* gallium zinc oxide (amorphous, 1 Ga per 2 Zn), O atom (neighbours Zn at 1.92 Å (which has 4 O), Zn at 1.93 Å (4 O), Zn at 1.95 Å (5 O), Zn at 2.07 Å (5 O)), quenched sample no. 6, free of defects, convolved with a 1 eV broadening function, energies calibrated on the observed peak of ZnO: LAK with a full core hole on r²SCAN geometries (remark: not checked against measurements; a learned potential made the glass) O K-edge XAS peak cross-section (1st of 3 peaks) 0.81 Mb, O K-edge XAS peak cross-section (peak 2 of 3) 0.98 Mb, maximum cross-section of the 3rd of 3 peaks in the O K-edge absorption spectrum 0.51 Mb